Calculations on the intrinsic stacking fault on (1 1 1) with displacement vector 1/6[1 1 -2] in fcc Ir with r²SCAN (remark: not checked against measurements) yield a stacking fault energy of 0.439 J/m².